Simulation summary

When an additional Cl atom in a-W$_{64}$B$_{20}$N$_{16}$ (in one cell, at the most stable site, with nearby atoms W 2.43, W 2.43, W 2.44, W 2.54, N 2.72, N 2.76, W 2.84 Å away, without zero-point energy) is calculated with RPBE on rescaled r2SCAN geometries (remark: not checked against measurements; a most stable site has a host atom moved to another place, and a lower one may have been missed; a learned potential made the glass), the solution energy at the most stable site (per atom, from Cl2 gas) is 1.62 eV.
We ran DFT-r2SCAN on an additional Ar atom in a-Ta$_{36}$Si$_{14}$N$_{50}$ (mean over cells, without zero-point energy) (remark: not checked against measurements; the glass itself settled at a site, which makes this unsure; a most stable site has a host atom moved to another place, and a lower one may have been missed; a learned potential made the glass) and found that its solution energy at the most stable site (per atom, from Ar gas) is 2.74 eV.
We ran PBEsol on rescaled r2SCAN geometries on an additional He atom in a-Ti$_{35}$Al$_{15}$N$_{50}$ (in one cell, at the most stable site, with nearby atoms N 2.35, N 2.42, Al 2.46, Ti 2.48, N 2.50, N 2.50, N 2.56, N 2.59, Ti 2.59, Al 2.61, N 2.64, Ti 2.67, Ti 3.02, Ti 3.08 Å away, without zero-point energy) (remark: not checked against measurements; a learned potential made the glass) and found that its solution energy at the most stable site (per atom, from He gas) is 0.88 eV.
We ran PBEsol on rescaled r2SCAN geometries on an additional C atom in a-Ti$_{42}$C$_{17}$N$_{41}$ (in one cell, at the most stable site, with nearby atoms N 1.33, C 1.45, Ti 2.11, Ti 2.38, Ti 2.60, Ti 2.67 Å away, without zero-point energy) (remark: not checked against measurements; a most stable site has a host atom moved to another place, and a lower one may have been missed; a learned potential made the glass) and found that its solution energy at the most stable site (per atom, from diamond) is -0.01 eV.